Calculated properties

tetragonal RuCoAl2 (I4/mmm), +1% uniaxial strain along [100]
functional: GGA-PBEsol
strain energy: 1.118 meV/atom
axial stress under uniaxial loading (tensile positive): 3.063 GPa

FeTaP2I2 (P-6m2), +1.6% biaxial strain in the (0001) plane
functional: PBE+D3(BJ)
remark: doubtful
strain energy: 5.084 meV/atom

trigonal SnSi2Ge3 (P3m1), -2.4% biaxial strain in the (11-20) plane
functional: GGA-PBE
strain energy: 12.10 meV/atom
mean biaxial stress (tension positive): -3.224 GPa

orthorhombic ordered Ge1.5Si1.5N4 (Imm2), -3% uniaxial strain along [100]
functional: GGA-PBE
remark: doubtful
strain energy: 13.04 meV/atom

monoclinic Ru2CoNiSi8 (C2/m), +2% biaxial strain in the (001) plane, other dimensions held
functional: MACE-MPA-0 (machine-learned potential)
strain energy: 13.85 meV/atom
mean biaxial stress (tension positive): 7.522 GPa

Hg2Zn5S6Se (R3m), -0.75% biaxial strain in the (0001) plane
functional: GGA-PBE
strain energy: 0.907 meV/atom
mean biaxial stress (tension positive): -0.842 GPa

monoclinic CdSn5O6 (Cm), -0.75% uniaxial strain along [100]
functional: PBE+D3(BJ)
strain energy: 0.296 meV/atom
axial stress under uniaxial loading (tensile positive): -0.629 GPa

tetragonal Pb2Sn2TeSSe2 (P4/mmm), -0.75% biaxial strain in the (100) plane
functional: r2SCAN+rVV10
strain energy: 1.023 meV/atom
mean biaxial stress (tension positive): -0.772 GPa

monoclinic WSeS (Cm), +1% biaxial strain in the (001) plane
functional: PBE+D3(BJ)
strain energy: 2.883 meV/atom
mean biaxial stress (tension positive): 2.525 GPa

tetragonal Zr2GeSiO8 (I-4), +2% biaxial strain in the (100) plane
functional: PET-OMat-S+D3(BJ) (machine-learned potential)
strain energy: 8.551 meV/atom
mean biaxial stress (tension positive): 6.445 GPa

monoclinic Ga4SnO8 (C2/m), +4.5% biaxial strain in the (100) plane, other dimensions held
functional: GFN1-xTB (tight binding)
strain energy: 39.25 meV/atom
mean biaxial stress (tension positive): 10.95 GPa

SnGeS4, sheet, +1% uniaxial strain in its plane, at right angles to a shortest lattice vector
functional: GGA-PBE
strain energy: 0.735 meV/atom
2D uniaxial stress σ (positive in tension): 0.716 N/m

monoclinic ordered In0.6Ga0.4Sb (Cm), +2.4% uniaxial strain along [100]
functional: PET-MAD-S 1.6+D3(BJ) (machine-learned potential)
strain energy: 4.172 meV/atom
axial stress under uniaxial loading (tensile positive): 1.757 GPa

trigonal ordered Cd0.5Hg0.5Se (P3m1), -0.75% uniaxial strain along [1-100]
functional: PET-OMat-S (machine-learned potential)
strain energy: 0.216 meV/atom
axial stress under uniaxial loading (tensile positive): -0.303 GPa

theta-Al2Cu (I4/mcm), +2% biaxial strain in the (001) plane
functional: GGA-PBEsol
strain energy: 7.133 meV/atom
mean biaxial stress (tension positive): 4.037 GPa

trigonal ordered WSe0.25Te1.75 (P3m1), +1% biaxial strain in the (0001) plane
functional: rev-vdW-DF2
strain energy: 2.387 meV/atom
mean biaxial stress (tension positive): 1.556 GPa